compound	space group	case	method	remark	trapping energy [eV]
PtSi3P2	P1	self-trapped electron	r2SCAN	no self-trapped carrier was found	0.00